Simulation summary

P63/mmc La(0001) on I4/mmm ZrH2(101)
functional: r2SCAN+rVV10
W$_{sep}$: 1.79 J/m^2
minimum distance across the interface d$_{min}$: 2.41 Å
contact potential V$_c$: -0.440 eV

Mg$_4$Nb$_2$O$_9$ (0001) [P-3c1]/GeSb$_2$Te$_4$ (0001) [R-3m] interface
functional: r2SCAN+rVV10
W$_{sep}$: 0.404 J/m^2
minimum distance across the interface d$_{min}$: 3.03 Å
interfacial dipole shift: -0.171 eV

Rh (110) [Fm-3m]/InBr (110) [Cmcm] interface
functional: r2SCAN+rVV10
remark: this method failed a lab check: work of separation
W$_{sep}$: 1.91 J/m^2

P63/mmc InSe(0001) on I-42d CuInSe2(101)
functional: r2SCAN+rVV10
W$_{sep}$: 0.187 J/m^2
minimum distance across the interface d$_{min}$: 3.36 Å
interfacial dipole shift: 0.00456 eV

PtO$_2$ (100) [Pnnm]/Ga$_2$AsP (112) [P-4m2] [zincblende (110)] interface
functional: r2SCAN+rVV10
W$_{sep}$: 2.59 J/m^2
minimum distance across the interface d$_{min}$: 1.83 Å
interfacial dipole shift: 2.07 eV

R-3m RbLaO2(10-14) on Pm-3m SrTiO3(110), fit 2
functional: r2SCAN+rVV10
W$_{sep}$: 0.550 J/m^2
minimum distance across the interface d$_{min}$: 2.38 Å
interfacial dipole shift: -0.997 eV

W (100) [Im-3m]/Nb$_3$Se$_4$ (10-10) [P6$_3$/m] interface
functional: r2SCAN+rVV10
W$_{sep}$: 2.66 J/m^2
minimum distance across the interface d$_{min}$: 2.45 Å
contact potential V$_c$: 0.726 eV

I-42d SiO2(001) on Fd-3m Lu2Ti2O7(100)
functional: r2SCAN+rVV10
W$_{sep}$: 2.19 J/m^2
minimum distance across the interface d$_{min}$: 1.64 Å
interfacial dipole shift: 4.30 eV

Fm-3m LaS(100) on Ia-3 Lu2O3(110)
functional: r2SCAN+rVV10
remark: this method failed a lab check: work of separation
W$_{sep}$: 0.960 J/m^2

WB$_2$ (10-12) [P6$_3$/mmc]/TaN (100) [Fm-3m] interface
functional: r2SCAN+rVV10
W$_{sep}$: 3.64 J/m^2
minimum distance across the interface d$_{min}$: 2.15 Å
contact potential V$_c$: 1.65 eV

P-4m2 AlInP2(100) [zincblende (110)] on Cc Cu2GeSe3(010)
functional: r2SCAN+rVV10
W$_{sep}$: 1.73 J/m^2
minimum distance across the interface d$_{min}$: 2.22 Å
interfacial dipole shift: -0.259 eV

ZnTe (110) [F-43m]/CaO (100) [Fm-3m] interface, lattice match 2
functional: r2SCAN+rVV10
W$_{sep}$: 0.339 J/m^2
minimum distance across the interface d$_{min}$: 1.93 Å
interfacial dipole shift: 1.21 eV

YSi (010) [Cmcm]/TiN (100) [Fm-3m] interface, lattice match 2
functional: r2SCAN+rVV10
W$_{sep}$: 1.40 J/m^2
minimum distance across the interface d$_{min}$: 2.34 Å
contact potential V$_c$: -0.358 eV

W (100) [Pm-3n]/Bi$_2$MgO$_6$ (100) [P4$_2$/mnm] interface
functional: r2SCAN+rVV10
remark: this method failed a lab check: work of separation
W$_{sep}$: 5.80 J/m^2

NbP (101) [I4$_1$md]/AlTi$_4$N$_3$ (0001) [P6$_3$/mmc] interface
functional: r2SCAN+rVV10
W$_{sep}$: 4.66 J/m^2
minimum distance across the interface d$_{min}$: 2.20 Å
contact potential V$_c$: 0.587 eV

Cr (111) [Im-3m]/Cu (111) [Fm-3m] interface, lattice match 3
functional: r2SCAN+rVV10
W$_{sep}$: 2.97 J/m^2
minimum distance across the interface d$_{min}$: 2.30 Å
contact potential V$_c$: -1.11 eV